First-principles data

gas-phase reaction WCl5(NMe3) → WCl5 + NMe3 by PBE0-D3(BJ) → W-N distance to the leaving ligand in the reactant 2.415 Å, total Wiberg-Mayer bond order to the leaving ligand 0.33, relaxed force constant of the bond that breaks 78 N/m, Bader charge on the leaving ligand in the reactant 0.15 e, electronic dissociation energy to unrelaxed fragments 181 kJ/mol